Computed values

| formula | system | functional | remark | result |
|---|---|---|---|---|
| Y-for-Zr substitution at the (010)-plane 180° ferroelectric domain wall in o-phase (Pca2_1) ZrO2 | with the tetragonal pattern kept and the polar layers in register, charge -1, defect at (0, 0, 0) of the non-polar parent's cell, one defect per 54 Å² of wall, wall moving with oxygen staying in its cation tetrahedron | HSE06 on r2SCAN+rVV10 geometries | not checked against measurements; uncorrected for its images' field, which can attract the wall | barrier for the wall to step through the defect (easier direction) 0.101 eV; barrier for the wall to step through the defect (harder direction) 0.224 eV; highest overall climb for the wall to pass the defect (easier direction) 0.224 eV; highest overall climb for the wall to pass the defect (harder direction) 0.280 eV |
| vacancy of Li at the 180° domain wall on (11-20) in R3c LiTaO3 | the Y wall, charge -1, defect at (0.25, 0.25, 0.25) of the non-polar parent's rhombohedral cell, one defect per 81 Å² of wall | PBEsol on r2SCAN+rVV10 geometries | not checked against measurements; uncorrected for its images' field, which can attract the wall | barrier for the wall to step through the defect (easier direction) 0.068 eV; barrier for the wall to step through the defect (harder direction) 0.093 eV; highest overall climb for the wall to pass the defect (easier direction) 0.163 eV; highest overall climb for the wall to pass the defect (harder direction) 0.164 eV |
| Na in place of Ba at the 180° domain wall on (100) in tetragonal BaTiO3 | with a and b clamped to SrTiO3, charge -1, defect at (0, 0, 0) of the non-polar parent's cell, one defect per 65 Å² of wall, wall moving held flat | HSE06 on r2SCAN+rVV10 geometries | not checked against measurements; the defect partly reverses its neighbours; uncorrected for its images' field, which can attract the wall; may not be converged with the cell's length | barrier for the wall to step through the defect (easier direction) 0.446 eV; barrier for the wall to step through the defect (harder direction) 0.496 eV; highest overall climb for the wall to pass the defect (easier direction) 0.498 eV; highest overall climb for the wall to pass the defect (harder direction) 0.498 eV |
| substitutional Y on the Al site at the 180° domain wall lying in the (21-30) plane of wurtzite AlN | an IDB* with a kink every 2½ cells, whose step moves those kinks, at -2% biaxial strain across the polar axis, charge 0, one defect per 81 Å² of wall | r2SCAN on r2SCAN+rVV10 geometries | not checked against measurements | barrier for the wall to step through the defect (easier direction) 1.005 eV; barrier for the wall to step through the defect (harder direction) 1.052 eV; highest overall climb for the wall to pass the defect (easier direction) 1.475 eV; highest overall climb for the wall to pass the defect (harder direction) 1.515 eV; barrier for the same area of wall without the defect 1.248 eV |
| O-site vacancy at the (010)-plane 180° domain wall in Pca2₁ orthorhombic HfO2 | with the tetragonal pattern kept and the polar layers in register, charge 0, defect at (0.25, 0.25, 0.25) of the non-polar parent's cell, 4-fold O site, one defect per 53 Å² of wall, wall moving with oxygen staying in its cation tetrahedron | r2SCAN on r2SCAN+rVV10 geometries | not checked against measurements | barrier for the wall to step through the defect (easier direction) 0.245 eV; barrier for the wall to step through the defect (harder direction) 0.319 eV; highest overall climb for the wall to pass the defect (easier direction) 0.330 eV; highest overall climb for the wall to pass the defect (harder direction) 0.330 eV; barrier for the same area of wall without the defect 0.282 eV |
| substitutional Mg on the Al site at the 180° domain wall lying in the (21-30) plane of wurtzite AlN | an IDB* with a kink every 2½ cells, whose step moves those kinks, at +2% biaxial strain across the polar axis, charge -1, one defect per 82 Å² of wall | HSE06 on r2SCAN+rVV10 geometries | not checked against measurements; uncorrected for its images' field, which can attract the wall | barrier for the wall to step through the defect (easier direction) 0.708 eV; barrier for the wall to step through the defect (harder direction) 0.714 eV; highest overall climb for the wall to pass the defect (easier direction) 0.923 eV; highest overall climb for the wall to pass the defect (harder direction) 0.994 eV |
| Y-for-Hf substitution at the (100)-plane 180° ferroelectric domain wall in o-phase (Pca2_1) HfO2 | with the tetragonal pattern reversed and the polar layers in register, charge -1, defect at (0, 0, 0) of the non-polar parent's cell, one defect per 51 Å² of wall, wall moving with oxygen crossing the cation plane | PBEsol on r2SCAN+rVV10 geometries | not checked against measurements; uncorrected for its images' field, which can attract the wall | barrier for the wall to step through the defect (easier direction) 0.046 eV; barrier for the wall to step through the defect (harder direction) 0.204 eV; highest overall climb for the wall to pass the defect (easier direction) 0.255 eV; highest overall climb for the wall to pass the defect (harder direction) 0.271 eV |
| substitutional Bi on the Pb site at the 180° domain wall lying in the (100) plane of tetragonal PbTiO3 | with a and b clamped to SrTiO3, charge +1, defect at (0, 0, 0) of the non-polar parent's cell, one defect per 65 Å² of wall, wall moving held flat | r2SCAN on r2SCAN+rVV10 geometries | not checked against measurements; uncorrected for its images' field, which can attract the wall | barrier for the wall to step through the defect (easier direction) 0.216 eV; barrier for the wall to step through the defect (harder direction) 0.482 eV |
| substitutional Ta on the Ga site at the 180° domain wall lying in the (21-30) plane of wurtzite GaN | an IDB* with a kink every 2½ cells, whose step moves those kinks, charge +2, one defect per 87 Å² of wall | PBEsol on r2SCAN+rVV10 geometries | not checked against measurements; uncorrected for its images' field, which can attract the wall | barrier for the wall to step through the defect (easier direction) 0.652 eV; barrier for the wall to step through the defect (harder direction) 0.656 eV; highest overall climb for the wall to pass the defect (easier direction) 1.294 eV; highest overall climb for the wall to pass the defect (harder direction) 1.294 eV |
| a vacancy of O at the 180° domain wall on (110) in polar orthorhombic (Pca21) Hf0.5Zr0.5O2 | with the tetragonal pattern reversed and the polar layers in register, cations ordered in planes that alternate along c, charge +2, defect at (0.25, 0.75, 0.25) of the non-polar parent's cell, 3-fold O site, one defect per 74 Å² of wall, wall moving with oxygen crossing the cation plane | LDA on r2SCAN+rVV10 geometries | not checked against measurements; depends on the cell's width; a lower path may be missing; uncorrected for its images' field, which can attract the wall | barrier for the wall to step through the defect (easier direction) 0.265 eV; barrier for the wall to step through the defect (harder direction) 1.066 eV; highest overall climb for the wall to pass the defect (easier direction) 1.003 eV; highest overall climb for the wall to pass the defect (harder direction) 1.066 eV |
| Gd-for-Hf substitution at the (100)-plane 180° ferroelectric domain wall in o-phase (Pca2_1) HfO2 | with the tetragonal pattern kept and the polar layers in register, charge -1, defect at (0, 0, 0) of the non-polar parent's cell, one defect per 51 Å² of wall, wall moving with oxygen staying in its cation tetrahedron | r2SCAN on r2SCAN+rVV10 geometries | not checked against measurements; the fixed cell favours places midway through a step; depends on the cell's width; uncorrected for its images' field, which can attract the wall | barrier for the wall to step through the defect (easier direction) 0.007 eV; barrier for the wall to step through the defect (harder direction) 0.008 eV; highest overall climb for the wall to pass the defect (easier direction) 0.423 eV; highest overall climb for the wall to pass the defect (harder direction) 0.428 eV |
| Si in place of Hf at the 180° domain wall on (010) in polar orthorhombic (Pca21) Hf0.5Zr0.5O2 | with the tetragonal pattern kept and the polar layers in register, cations ordered in planes that alternate along c, charge 0, defect at (0, 0, 0) of the non-polar parent's cell, one defect per 53 Å² of wall, wall moving with oxygen staying in its cation tetrahedron | PBEsol on r2SCAN+rVV10 geometries | not checked against measurements; the defect partly reverses its neighbours | barrier for the wall to step through the defect (easier direction) 0.107 eV; barrier for the wall to step through the defect (harder direction) 0.382 eV; highest overall climb for the wall to pass the defect (easier direction) 1.054 eV; highest overall climb for the wall to pass the defect (harder direction) 1.054 eV |
| F-for-O substitution at the (010)-plane 180° ferroelectric domain wall in o-phase (Pca2_1) HfO2 | with the tetragonal pattern kept and the polar layers in register, charge +1, defect at (0.25, 0.25, 0.25) of the non-polar parent's cell, 4-fold O site, one defect per 53 Å² of wall, wall moving with oxygen staying in its cation tetrahedron | r2SCAN on r2SCAN+rVV10 geometries | not checked against measurements; uncorrected for its images' field, which can attract the wall | barrier for the wall to step through the defect (easier direction) 0.029 eV; barrier for the wall to step through the defect (harder direction) 0.434 eV; highest overall climb for the wall to pass the defect (easier direction) 0.789 eV; highest overall climb for the wall to pass the defect (harder direction) 0.790 eV |
| zirconium on the niobium sublattice at the 180-degree (11-20) domain wall in R3c-phase LiNbO3 | the Y wall, charge -1, defect at (0, 0, 0) of the non-polar parent's rhombohedral cell, one defect per 82 Å² of wall | r2SCAN on r2SCAN+rVV10 geometries | not checked against measurements; uncorrected for its images' field, which can attract the wall | barrier for the wall to step through the defect (easier direction) 0.114 eV; barrier for the wall to step through the defect (harder direction) 0.114 eV; highest overall climb for the wall to pass the defect (easier direction) 0.290 eV; highest overall climb for the wall to pass the defect (harder direction) 0.291 eV |
| N in place of O at the 180° domain wall on (110) in polar orthorhombic (Pca21) Hf0.5Zr0.5O2 | with the tetragonal pattern reversed and the polar layers in register, cations ordered in planes that alternate along c, charge -1, defect at (0.25, 0.25, 0.25) of the non-polar parent's cell, 4-fold O site, one defect per 74 Å² of wall, wall moving with oxygen crossing the cation plane | HSE06 on r2SCAN+rVV10 geometries | not checked against measurements; depends on the cell's width; uncorrected for its images' field, which can attract the wall | barrier for the wall to step through the defect (easier direction) 0.147 eV; barrier for the wall to step through the defect (harder direction) 0.354 eV; highest overall climb for the wall to pass the defect (easier direction) 0.443 eV; highest overall climb for the wall to pass the defect (harder direction) 0.468 eV |